Simulation summary

| Crystal | Symmetry | Case | Method | Remark | Result | experiment |
|---|---|---|---|---|---|---|
| PbScAuSe3 | P21/m, #11 | lattice fixed to that of BaScAuSe3 | GGA-PBEsol | - | N(E) within ~0.4 eV of E_F 0.155 states/eV per atom | - |
| 1T-TaTe2 | P-3m1, #164 | - | RPA@r²SCAN | - | E_form -0.39 eV per atom | - |
| ZnO | P3m1 | +3.6% biaxial strain in the (0001) plane, other dimensions held | r²SCAN | - | computed E_g 1.10 eV | unstrained ZnO (wurtzite, P63mc): band gap 3.35 eV (300 K, direct) |
| Rb2MnBr4 | Fmmm, #69 | - | r²SCAN | doubtful | electron effective mass 4.39 m0 | - |
| Hf2TiTe6 | C2/m, #12 | - | vdW-DF2 | - | N(E) within ~0.2 eV of E_F 0.339 states/eV per atom | - |
| LaCdIn | P63mc | - | PET-MAD-S 1.6 (machine-learned potential) | - | B_0 60 GPa | - |
| CdI2 | - | sheet | HSE06 | - | E_vac − E_CBM 3.78 eV | - |
| Ni4Cu5 | I4/mmm, #139 | - | mTASK | - | magnetization M 0.25 μ_B/atom | - |